Computed values

| crystal | space group | system | theory | result | measured |
|---|---|---|---|---|---|
| Ni₂GaSb | Pmn2₁, #31 | +3.6% biaxial strain in the (001) plane | PBE | density of states within about 0.2 eV of the Fermi level 0.343 states/eV per atom; energy relative to the unstrained cell 12.93 meV/atom; mean in-plane stress, positive in tension 2.537 GPa | - |
| BaTiO₃ | C222₁, #20 | - | PBE | mean electron mass 0.84 m_e | BaTiO3 (P4mm): electron mass = 6.5 m_e (n-type) |
| AgGaSeTe | I212121 | - | PBEsol | density 5.913 g/cm³; mean distance to the nearest neighbour 2.536 Å; lattice constant a 6.020 Å; lattice constant b 6.185 Å; lattice constant c 11.59 Å; mean distance from the Ag site to its 4 nearest neighbours 2.677 Å | - |
| ZrNbN₂ | P3m1, #156 | - | LDA | density 6.443 g/cm³; mean distance to the nearest neighbour 2.024 Å; lattice constant a 3.283 Å; lattice constant c 5.857 Å; mean distance from the Zr site to its 4 nearest neighbours 2.106 Å | - |